{"compound": "a single Ru adatom on Cu(111) with Si in a quarter of its top layer", "method": "r2SCAN+rVV10", "remark": "not checked against measurements; a lower route may have been missed; functionals disagree on its spin; the added element's arrangement is assumed", "minimum activation energy for surface diffusion by hopping [eV]": 0.961, "surface exchange barrier [eV]": 0.944}
{"compound": "a single W adatom on Ru(0001) with a quarter monolayer of S", "method": "r2SCAN+rVV10", "remark": "not checked against measurements; the added element's arrangement is assumed", "minimum activation energy for surface diffusion by hopping [eV]": 1.034}